Computed values

Bi7SbS12 (Pm, monoclinic) was studied in r2SCAN+D3(BJ), where its lattice constant a equals 11.09 Å, its lattice constant b equals 3.968 Å, its lattice constant c equals 11.34 Å, its density equals 6.554 g/cm³, its mean distance to the nearest neighbour equals 2.634 Å and its β of the conventional cell equals 90.41 °.